{"compound": "HgTc2Zr3", "space_group": "P4/mmm, tetragonal", "method": "r²SCAN", "ΔEf [eV/atom]": -0.40}
{"compound": "Hf2CTe", "space_group": "P63/mmc", "method": "r²SCAN", "ΔEf [eV/atom]": -0.94}
{"compound": "SnBaN2", "space_group": "R-3m, rhombohedral", "method": "r²SCAN", "ΔEf [eV/atom]": -0.20}
{"compound": "LiGeBr3", "space_group": "R-3, rhombohedral", "method": "PBEsol", "ΔEf [eV/atom]": -0.93}
{"compound": "NaSi2P5", "space_group": "C2/m, monoclinic", "method": "r²SCAN+rVV10", "ΔEf [eV/atom]": -0.24}
{"compound": "VAlCa2O6", "space_group": "R-3, rhombohedral", "method": "r²SCAN", "ΔEf [eV/atom]": -3.12}
{"compound": "LiCdBSe3", "space_group": "Cc", "method": "r²SCAN+rVV10", "ΔEf [eV/atom]": -0.63}
{"compound": "SrHgSi", "space_group": "P63/mmc", "method": "r²SCAN", "ΔEf [eV/atom]": -0.49}
{"compound": "NaBr2", "space_group": "I4/mmm, tetragonal", "method": "r²SCAN+rVV10", "ΔEf [eV/atom]": -1.09}
{"compound": "ZrSrN2", "space_group": "R-3m, rhombohedral", "method": "r²SCAN+rVV10", "ΔEf [eV/atom]": -1.64}
{"compound": "Al2Ru3Ge3", "space_group": "P-1, triclinic", "method": "r²SCAN", "ΔEf [eV/atom]": -0.46}
{"compound": "Sb2(NH3)O3", "space_group": "P31m", "method": "r²SCAN+rVV10", "ΔEf [eV/atom]": -0.90}
{"compound": "Nb2BiLaO8", "space_group": "C2, monoclinic", "method": "r²SCAN", "ΔEf [eV/atom]": -2.85}
{"compound": "ScKO2", "space_group": "R-3m, rhombohedral", "method": "r²SCAN+rVV10", "ΔEf [eV/atom]": -3.10}
{"compound": "ZnMgSi", "space_group": "F-43m, cubic", "method": "HSE06", "ΔEf [eV/atom]": -0.04}
{"compound": "HoPb2SbO6", "space_group": "R-3, rhombohedral", "system": "spin polarisation off", "method": "r²SCAN", "ΔEf [eV/atom]": -2.08}
{"compound": "ZnAs2O3Cl2", "space_group": "P2_12_12_1, orthorhombic", "method": "r²SCAN+D4", "ΔEf [eV/atom]": -1.33}
{"compound": "In8RhLu2", "space_group": "P4/mmm, tetragonal", "method": "r²SCAN", "ΔEf [eV/atom]": -0.46}
{"compound": "Heusler VRu2Si", "method": "PBEsol", "ΔEf [eV/atom]": -0.59}
{"compound": "Hf2KS4", "space_group": "P2/m, monoclinic", "method": "r²SCAN+rVV10", "ΔEf [eV/atom]": -1.82}
{"compound": "SnNaS2", "space_group": "I-42m, tetragonal", "method": "r²SCAN", "ΔEf [eV/atom]": -0.79}
{"compound": "KIn(CO3)2", "space_group": "R-3", "method": "r²SCAN", "ΔEf [eV/atom]": -1.74}
{"compound": "CsN3", "space_group": "C2/m, monoclinic", "method": "r²SCAN", "ΔEf [eV/atom]": -0.18, "experiment": "CsN3 (I4/mcm): formation enthalpy -2.4 kcal/mol (298 K)"}
{"compound": "BiLaO2Se", "space_group": "P4/mmm, tetragonal", "method": "r²SCAN+rVV10", "ΔEf [eV/atom]": -2.25}
{"compound": "Sc3Be2Si2As", "space_group": "R-3m", "method": "r²SCAN+rVV10", "ΔEf [eV/atom]": -0.88}
{"compound": "LuH3", "space_group": "P63/mmc", "method": "r²SCAN+rVV10", "ΔEf [eV/atom]": -0.70}
{"compound": "Nb3FeN3", "space_group": "Pmma, orthorhombic", "method": "r²SCAN", "ΔEf [eV/atom]": -0.81}
{"compound": "AlNaF4", "space_group": "P2_1/c, monoclinic", "method": "r²SCAN", "ΔEf [eV/atom]": -3.60}
{"compound": "SbSeI", "space_group": "F-43m, cubic", "method": "r²SCAN+rVV10", "ΔEf [eV/atom]": -0.33, "experiment": "SbSeI (Pnma): formation enthalpy -22.3 kcal/mol, or -0.322 eV/atom (vapour pressure measurement)"}
{"compound": "TiTe", "space_group": "P-6m2, hexagonal", "method": "r²SCAN", "ΔEf [eV/atom]": -0.71}
{"compound": "TlBSe3", "space_group": "Cc, monoclinic", "method": "r²SCAN+rVV10", "ΔEf [eV/atom]": -0.29}
{"compound": "Li2TeO3", "space_group": "C2/c", "method": "r²SCAN+rVV10", "ΔEf [eV/atom]": -1.80}